Computed values

| Crystal | System | Method | Remark | Ir 4f7/2 BE (vs. EF, one-point calibration to experiment) [eV] | Ir 4f7/2 core-level shift with respect to the substrate line [eV] |
|---|---|---|---|---|---|
| (2×2) phase of fcc-site O on Ir(111) at 1/4 ML coverage | surface Ir atom (bonded to O and 9 Ir, and to Si of the adsorbate; 1.2 Å below the adsorbate-free surface's top heavy atom) beside intact adsorbed SiHCl3, coverage 0.98 per nm² | RPBE ΔSCF on r2SCAN+rVV10 geometries | its lab check passed, but had no case like this; partly dissociated, with a bond stretched by over 18%; at best metastable, as a reacted form is lower | 60.69 | -0.12 |